Task: estimate the r²SCAN+rVV10 result for silver bismuth chloride (Ag3BiCl7) (Cm).
Answer: formation enthalpy -0.81 eV/atom

Q: What does r²SCAN+rVV10 give for rubidium lead bromide (RbPbBr3) (Pnma)?
A: The EFG Vzz (Rb) is -0.84 ×10²¹ V/m², the EFG asymmetry (Rb) is 0.90, the modulus of the rubidium nuclear quadrupole coupling e²Qq/h is 2.72 MHz, the highest nuclear quadrupole resonance frequency of rubidium is 1.53 MHz, the EFG Vzz (Pb) is -10.9 ×10²¹ V/m² and the EFG asymmetry (Pb) is 0.82.

Task: estimate the r²SCAN+rVV10 result for ordered Sr0.625Ca0.375Te (R-3m).
Answer: band-gap shift per unit pressure -68.2 meV/GPa, theoretical ∂Eg/∂(ln V) 2.62 eV, theoretical rate of change of the minimum vertical gap with the natural logarithm of volume 2.62 eV and incompressibility K 38.4 GPa

Q: What does r²SCAN+rVV10 give for C10H10AuN2O2S8 (P21/c)?
A: The DOS at the Fermi level (SOC included) is 0.13 per eV per atom.

Task: estimate the r2SCAN meta-GGA result for the Sr-Pt-Ag compound Sr2Pt2Ag (C2/c).
Answer: DOS at the Fermi level 0.31 per eV per atom

Task: estimate the r2SCAN meta-GGA result for the Y-Co-Pt compound Y3Co2Pt (P4/mmm).
Answer: ratio of absorption cross-section to particle volume for a small sphere suspended in water at wavelengths of 400 to 700 nm 16 μm²/μm³ and ratio of absorption cross-section to particle volume for a small sphere suspended in water at wavelengths of 700 to 1350 nm 7.0 μm²/μm³

Task: estimate the r2SCAN meta-GGA result for the V-Pd-Pt compound V5PdPt4 (P4/mmm).
Answer: atomic volume 14.2 Å³ per atom

Q: What does r²SCAN+U give for SrMnSbO6 (P312)?
A: The EFG Vzz (Sr) is -5.44 ×10²¹ V/m², the EFG asymmetry (Sr) is 0.00, the modulus of the strontium nuclear quadrupole coupling e²Qq/h is 40.1 MHz, the highest nuclear quadrupole resonance frequency of strontium is 6.69 MHz, the EFG Vzz (Mn) is -1.63 ×10²¹ V/m² and the EFG asymmetry (Mn) is 0.00.

Task: estimate the r²SCAN+U result for SrCo2(HAsO4)(AsO4)(OH)·H2O (P21/c).
Answer: effective mass of electrons 0.49 m0

Q: What does r²SCAN+rVV10 give for niobium selenide (NbSe3) (P21/m)?
A: The DOS at the Fermi level is 0.29 per eV per atom.

Task: estimate the r2SCAN meta-GGA result for Sr2CuIn8 (P4/mmm).
Answer: interband part of Im ε(ω) at a photon energy of 0.5 eV 111, interband part of Im ε(ω) at a photon energy of 0.75 eV 81, interband part of Im ε(ω) at a photon energy of 1 eV 47, interband part of Im ε(ω) at a photon energy of 1.25 eV 46, interband part of Im ε(ω) at a photon energy of 1.5 eV 35 and interband part of Im ε(ω) at a photon energy of 2 eV 17

Task: estimate the r2SCAN meta-GGA result for Zn2GeF6 (P-31m).
Answer: EFG Vzz (Zn) 1.31 ×10²¹ V/m², EFG asymmetry (Zn) 0.00, modulus of the zinc nuclear quadrupole coupling e²Qq/h 3.86 MHz, highest nuclear quadrupole resonance frequency of zinc 1.16 MHz, EFG Vzz (Ge) -0.23 ×10²¹ V/m² and EFG asymmetry (Ge) 0.00

Q: What does r2SCAN meta-GGA give for lithium barium gadolinium oxide (LiBaGdO3) (Cmcm)?
A: The average Bader volume of Li is 2.8 Å³, the average Bader volume of Ba is 24.1 Å³, the average Bader volume of Gd is 14.7 Å³ and the average Bader volume of O is 16.3 Å³.

Task: estimate the r2SCAN meta-GGA result for KPdPaS3 (Cmcm).
Answer: rigidity modulus 24.1 GPa, Young modulus 60.4 GPa, Poisson ratio (ν) 0.25, mass per unit volume 5.51 g/cm^3, incompressibility K 36.3 GPa and AU 2.2

Q: What does r2SCAN meta-GGA give for the Sr-Al compound SrAl12 (I4/mmm)?
A: The average Bader volume of Sr is 18.5 Å³ and the average Bader volume of Al is 18.1 Å³.

Q: What does r2SCAN meta-GGA give for the Sr-Ni-Ir-Sn compound Sr2Ni3IrSn4 (P-4m2)?
A: The N_4d(EF) of Sr in states/(eV·Sr atom) is 0.38, the N_3d(EF) of Ni in states/(eV·Ni atom) is 0.46, the N_5d(EF) of Ir in states/(eV·Ir atom) is 0.49, the N_5s(EF) of Sn in states/(eV·Sn atom) is 0.031 and the N_5p(EF) of Sn in states/(eV·Sn atom) is 0.37.